With r2SCAN+rVV10, we obtain for the reaction Pb* + 2 F* + Zn(C2H5)2(g) → Pb vacancy + PbF(C2H5)(g) + ZnF(C2H5)(g) at a top Pb atom (originally bonded to 7 F) on β-PbF₂ (111) surface (1.35 nm² supercell) (remark: this method missed its lab check on which materials etch; may include a rearrangement of the surface; the vacancy's form may be peculiar to r2SCAN+rVV10) an energy of the overall reaction per atom removed of 3.17 eV.
Calculations on an O atom (bonded to 1 In, 1 Ga and 1 Zn; 2.64 Å from the defect) at interstitial H (charge +1; as a hydroxyl; nearest metals Ga at 2.3 Å, Zn at 2.5 Å, In at 2.6 Å, Ga at 3.0 Å and In at 3.2 Å) in non-crystalline In–Ga–Zn oxide with [In]:[Ga]:[Zn] = 2:3:1 with r2SCAN (remark: such values missed their lab check; a learned potential made the glass; the sign means little, as η is near 1) yield a nuclear quadrupole coupling constant C_Q of ¹⁷O of 3.97 MHz and an asymmetry parameter of the nuclear quadrupole interaction of 0.94.
Calculations on oxygen vacancy (V_O) in the vicinity of the HfSiO₄/Si(001) interface (7.1 Å inside amorphous HfSiO₄ from interface 1 between HfSiO₄ and the upper (001) surface of Si, site with 2 Hf + 1 Si coordination) with HSE06 (remark: one site in one model; a nearby site is lower; a lower state of another sort isn't counted; not converged with the cell's size; a lower structure may be missing; this method missed its lab check) yield an effective electron correlation energy, U_eff, of the defect in charge state +1 of -1.74 eV.
With HSE06, we obtain for a substitutional W atom in cubic diamond (C) (charge 0, spin 1, about Td symmetry, nucleus: W with 12 C at 1.86 to 2.59 Å, part of the defect and with the most spin) a Voronoi atomic spin population ρ of 1.346 electrons, a spin-up minus spin-down s occupation in the atom's PAW sphere of 0.129 electrons, a local p-channel spin population (PAW-sphere projection) of -0.002 electrons, an atomic d spin population ρ_d (PAW sphere) of 1.356 electrons and a f component of the site's PAW-sphere spin magnetisation of -0.002 electrons.
With LAK on r2SCAN geometries, we obtain for an O atom (bonded to 1 Ga and 3 Zn; 3.25 Å from the defect) at an O vacancy (charge +2; the missing O was bonded to 1 Ga and 3 Zn; nearest metals Ga at 1.8 Å, Zn at 2.2 Å, Zn at 2.3 Å, Zn at 2.3 Å and Zn at 3.1 Å) in amorphous Ga-Zn oxide (Ga:Zn = 1:2) (remark: such values missed their lab check; a learned potential made the glass) a nuclear quadrupole coupling constant C_Q of ¹⁷O of 3.00 MHz.
Calculations on Y at the Zr position in HfZrO₄ (space group Pc, no. 7) (polar orthorhombic phase, Hf and Zr in alternate (001) planes, charge +1, spin 1, about C1 symmetry, nucleus: Zr with 7 O at 2.08 to 2.19 Å, 2.13 Å from the atom with the most spin) with DD-PBE0 on HSE06 geometries (remark: a lower, rearranged state exists; the isotropic part is numerically unsure by about 3 MHz; the isotropic part lacks core polarization) yield an isotropic hyperfine parameter a for zirconium-91 of 7.64 MHz.
With binary-encounter-Bethe (BEB) theory on G0W0 levels//ωB97X-D3(BJ), we obtain for gaseous ZrFCl (name: chlorofluorozirconium) (remark: not checked against measurements) a k_ion (Maxwellian electrons, k_BT = 2 eV) of 7.5e-16 m³/s, a k_ion (Maxwellian electrons, k_BT = 3 eV) of 4.1e-15 m³/s, a k_ion (Maxwellian electrons, k_BT = 5 eV) of 2e-14 m³/s and a k_ion (Maxwellian electrons, k_BT = 10 eV) of 8.3e-14 m³/s.
Calculations on the reaction O-H* + Ti(OiPr)4 → O-Ti(OiPr)3* + iPrOH (first ligand exchange) on hydroxylated wurtzite ZnO(0001), with 5.6 bridging OH per nm² (1.08 nm² cell) with RPBE//r2SCAN+rVV10 (remark: r2SCAN+rVV10 missed its lab check on barriers; the polar slab has an unscreened field) yield an overall kinetic barrier for reaction and desorption (largest cumulative climb between any state and a later one) of 0.97 eV.
With HSE06 on r2SCAN geometries, we obtain for an O atom (bonded to 2 Ga and 1 Zn; 2.90 Å from the defect) at an O vacancy holding two H (charge +2; as one H on metal and a hydroxyl; the missing O was bonded to 2 Ga and 1 Zn; nearest metals Ga at 1.7 Å, Zn at 2.0 Å, Ga at 2.5 Å, Zn at 2.9 Å and Ga at 3.1 Å) in gallium zinc oxide (amorphous, 2 Ga per 1 Zn) (remark: such values missed their lab check; a learned potential made the glass; includes a lasting rearrangement of the glass) a nuclear quadrupole coupling constant C_Q of ¹⁷O of 6.13 MHz.
Calculations on randomly placed interstitial O atoms in TiSi2 (space group Cmcm) (6.1 per 100 lattice sites) with PBEsol (remark: the interstitials may not be on their most stable site) yield a ΔE per interstitial, starting instead from the site a later DFT search found of -0.12 eV.
With PBEsol, we obtain for an ordered alloy formed by replacing 1 out of every 16 W atoms with Be in W (space group Im3̄m, no. 229) (neutral W₁₅Be supercell, space group Pm-3m, uniaxial tension along [100], transverse stresses relaxed) (remark: not checked against measurements; earlier instabilities weren't tested) an ideal tensile strength σ_ideal at the first Cauchy stress maximum of 25.1 GPa, an engineering strain corresponding to the ideal tensile strength of 12.5 % and a change in ideal tensile strength relative to the pure host of -16.0 %.
With r2SCAN + Landauer transport, we obtain for the Co-doped Σ9 (221)[11̄0] symmetric tilt grain boundary in fcc Ir (replacing Ir, 2.25 solute atoms per nm²) (remark: this method missed its lab check on pure metals' clean boundaries; the functionals differ widely on the added resistance; what a magnetic solute adds depends strongly on the functional; may not be converged) an additional specific resistance due to the solute of 0.124 fΩ m², an area-specific resistance of 0.758 fΩ m², a mean probability of electron backscattering at the interface of 59.7 % and a specific Landauer conductance (per unit area) of 0.7883 ×10¹⁵ S/m².
Calculations on Mg on Al's site next to a vacancy of O in θ-Al2O3 (space group C2/m) (charge 0, spin 1/2, on the O site with 3 Al at a mean 1.83 Å and the Al site with 6 O at a mean 1.93 Å, about C1 symmetry, nucleus: O with 3 Al at 1.74 to 1.89 Å, 1.74 Å from the atom with the most spin, the lower in isotropic coupling's size of 2 such) with r2SCAN on HSE06 geometries (remark: this charge is never the stable one) yield a ¹⁷O quadrupole coupling constant of 3.90 MHz and a Voronoi atomic spin population ρ of 0.039 electrons.
Calculations on Ce at the Al position in Ga₃AlP₄ (space group P4̄3m, no. 215) (atomically ordered alloy, growth limit most favourable to defect formation, cerium and aluminum chemical potentials of -3.47 and -1.4 eV, respectively, measured from the elements) with r2SCAN with HSE06 band edges (remark: not converged with the cell's size; not checked against measurements) yield a defect formation energy at the valence band maximum (q = -1) of 5.61 eV.
Calculations on one Kr atom in non-crystalline LaAlO₃ (in the limiting constriction of one cell, whose centre lies 1.81 Å from the nearest atom of the undistorted network, shortest contact 2.56 Å for Kr···O) with r2SCAN on r2SCAN+rVV10 geometries (remark: not checked against measurements; a learned potential made the glass; bonds of the glass change; what the saddle joins is unconfirmed; the barrier is only a lower bound for its path; a lower path may be missing) yield an activation energy for permeation, from the gas phase to the top of the easiest path through the glass of 3.64 eV and a diffusion activation energy E_D (maximum along the most favourable pathway through the glass, measured from the most stable site) of 2.24 eV.
With PBEsol on r2SCAN geometries, we obtain for a Sb interstitial in WSi₂ (space group I4/mmm, no. 139) (remark: not checked against measurements; may not be converged with the cell's size; it pushes an atom of Si off its site) a Sb defect formation energy (reference: elemental bulk Sb) of 8.68 eV.